Computed values

DFT-LDA run on La2BiAlO6 (No. 123) (remark: doubtful: it includes the strain energy of another functional's geometry) finished: heat of formation = -2.69 eV atom⁻¹
MACE-MPA-0 (machine-learned potential) run on ordered In0.5Ga0.5Sb (No. 156) finished: bulk modulus B0 = 44 GPa